First-principles data

missing In atom near the interface of Al2O3 on In0.5Ga0.5As(001) terminated by cations, 9.3 Å into the In0.5Ga0.5As from interface 2, the lower cation-terminated (001) face of In0.5Ga0.5As against Al2O3, at a site bonded to 4 As by HSE06 (remark: one site in one model; one charge is only metastable; the defect moves or rebonds away from this site; not converged with the cell's size; this method missed its lab check) => Fermi level position above the In0.5Ga0.5As VBM where the stable charge state changes between +1 and 0 0.69 eV, EC − Et (+1/0, In0.5Ga0.5As) -0.17 eV, (+1/0) charge transition level above the VBM of amorphous Al2O3 2.57 eV, thermodynamic transition level (+1/0), energy below the conduction band minimum of amorphous Al2O3 2.87 eV